When thermal ALD of Rh on Rh(211) from Rh(acetylacetonate)(CO)₂, followed by Al(CH₃)₃ (doses: 10 Pa for 2 s then 100 Pa for 10 s, with 5 s purges, acac: acetylacetonate) is calculated with a mean-field microkinetic model on optB88-vdW//rev-vdW-DF2 (worse than guessing on published processes) (remark: this model missed its lab check; every site acts as a step edge in the model; the precursor already loosens a ligand as it lands; the model has no sink for the precursor's carbon, so any that stays limits growth; saturation is unsure, as dense layers rebuild the surface; no growth of Rh, with solid C favoured; that may be false, as this functional puts deposition too far uphill; not yet steady), the net Rh growth per cycle (400 °C) is 0.00 atoms/nm².